Calculated properties

crystal; system; method; remark; result
otherwise H-covered Si(001)-2×1; "reaction Si2H6(g) → SiH3* + SiH3* (dissociative adsorption; SiH3 goes to the Si atom and SiH3 to the C atom) at the two atoms of one dimer (bare Si and bare C), 2.36 nm² cell"; transition-state theory on rev-vdW-DF2//r²SCAN+rVV10; r2SCAN+rVV10 missed its lab check on barriers; "log10 of the rate of crossing the barrier in s⁻¹ (from the gas at 1 Torr, per free site, 400 °C) 1.0; log10 of the rate of crossing the barrier in s⁻¹ (from the gas at 1 Torr, per free site, 600 °C) 1.1; log10 of the rate of crossing the barrier in s⁻¹ (from the gas at 1 Torr, per free site, 800 °C) 1.3; log10 of the rate of crossing the barrier in s⁻¹ (from the gas at 1 Torr, per free site, 1000 °C) 1.4; log10 of the rate constant of crossing the barrier in s⁻¹ (from the adsorbed state, 400 °C) 8.4; log10 of the rate constant of crossing the barrier in s⁻¹ (from the adsorbed state, 600 °C) 9.1"
amorphous In-Ga-Zn-O (In:Ga:Zn = 1:3:2); "O atom (bonded to 1 In and 3 Zn; 2.68 Å from the defect) at an O vacancy holding one H (charge +1; as H on metal; the missing O was bonded to 1 Ga and 3 Zn; nearest metals Ga at 1.7 Å, Zn at 2.1 Å, Zn at 2.1 Å, Zn at 2.3 Å and Ga at 3.0 Å)"; r2SCAN; "such values missed their lab check; a learned potential made the glass; the sign means little, as η is near 1"; "quadrupole coupling C_Q of ¹⁷O -2.40 MHz; field-gradient asymmetry η 0.93"
the gas-phase reaction AlMe2(NEtMe) → AlMe(NEtMe) + Me; -; ωB97M-V//PBE0-D3(BJ); not checked against measurements; "bond dissociation enthalpy at 298 K 362.5 kJ/mol; Gibbs energy of reaction at 298 K and 1 bar 317 kJ/mol; Gibbs energy of reaction at 500 K and 1 bar 285 kJ/mol; Gibbs energy of reaction at 700 K and 1 bar 252 kJ/mol"
bare (110) face of molybdenum; "reaction MoCl5 → MoCl4* + Cl* at a full inhibitor layer of pyrrole (bound by pyrrole → C4H4N* + ½ H2; 4.6 per nm²), 1.54 nm² cell, gas at 10 Pa"; transition-state theory on optB88-vdW//r²SCAN+rVV10; "not checked against measurements; each molecule is taken to wait as the bound ion; from a constrained structure, not a true saddle; the adsorbed precursor is ionized, so this holds only at about one per cell; the inhibitors move aside, over an unknown barrier; the product can fall back, so it assumes a further step that takes 1 s; the top may be a constrained point on the way into the layer; with estimated vibrations"; "log10 of the net rate per site in s⁻¹, ignoring competing reactions (250 °C) -4.1; log10 of the net rate per site in s⁻¹, ignoring competing reactions (400 °C) -2.4; log10 of the net rate per site in s⁻¹, ignoring competing reactions (550 °C) -3.1"
a-SiO2 with a surface OH coverage of 4.1 per nm²; "MoOF4 adsorbed on a full inhibitor layer of acetic acid (bound by AcOH + OH* → C2H3O2* + H2O; 3.4 per nm²), less one molecule per cell,, 1.45 nm² cell"; transition-state theory on HSE06-D3(BJ)//r²SCAN+rVV10; "not checked against measurements; one patch of a glass that a learned potential made; the slab has a lower form; with estimated vibrations"; "Arrhenius activation energy of molecular desorption (400 °C) 0.98 eV; log10 of the rate constant of molecular desorption in s⁻¹ (250 °C) 8.4; log10 of the rate constant of molecular desorption in s⁻¹ (400 °C) 10.6; log10 of the rate constant of molecular desorption in s⁻¹ (550 °C) 11.9"
adsorbate-free Ir (111) facet; intact adsorbed pyridine, coverage 0.98 per nm²; r²SCAN on r²SCAN+rVV10 geometries; -; work function with the adsorbate 4.63 eV
clean Si(001)-2×1 with a single P atom immediately beneath the site; reaction SiH3CH3(g) → SiH2CH3* + H* (dissociative adsorption) at the two atoms of one dimer (bare Si and bare Si), 2.36 nm² cell; r²SCAN+rVV10; -; "zero-point correction to the activation barrier (from the adsorbed state) -0.01 eV; zero-point correction to the transition-state energy (relative to the separated reactants) 0.01 eV; zero-point correction to the adsorption energy before reaction 0.03 eV; zero-point correction to the reaction energy (from the separated reactants to the product) 0.05 eV"
thermal ALD of CoSi2 on Si-terminated CoSi2(111) from Co2(CO)8, then SiHCl3, then H2; doses: 10 Pa for 2 s then 100 Pa for 10 s then 100 Pa for 10 s, with 5 s purges; a mean-field microkinetic model on optB88-vdW//rev-vdW-DF2 (worse than guessing on published processes); "this model missed its lab check; growth from the precursor alone may be false; the model has no sink for the precursor's carbon, so any that stays limits growth; no growth of CoSi2, with solid SiO2 favoured; that may be false, as this functional puts deposition too far uphill; not yet steady"; "net Co growth per cycle (200 °C) 0.00 atoms/nm²; net Si growth per cycle (200 °C) 0.00 atoms/nm²"
the reaction CHC* → CH* + C* on Si-terminated hexagonal MoSi2(10-11); -; optB88-vdW//rev-vdW-DF2; not checked against measurements; reaction energy (each species adsorbed separately) 0.30 eV
gas-phase dissociative electron attachment e⁻ + ZrMeCl2 → ZrMeCl + Cl⁻; -; CCSD(T)//ωB97X-D3(BJ); "not checked against measurements; a ground state's spin is unsure"; thermochemical threshold energy at 0 K 1.91 eV
an isolated pair of neutral Br and Zr atoms; lowest electronic state found, relative to the separate atoms; scalar-relativistic LDA; not checked against measurements; "interaction energy (0.3 Å apart) 8831.6 eV; interaction energy (0.35 Å apart) 5920.6 eV; interaction energy (0.4 Å apart) 4106.6 eV; interaction energy (0.45 Å apart) 2974.0 eV; interaction energy (0.5 Å apart) 2186.8 eV; interaction energy (0.6 Å apart) 1162.6 eV"
gas-phase reaction AsCl2Br → AsCl2 + Br; -; PBE0-D3(BJ); -; "bond dissociation enthalpy at 298 K 252.3 kJ/mol; reaction entropy at 298 K and 1 bar 128 J/(mol K)"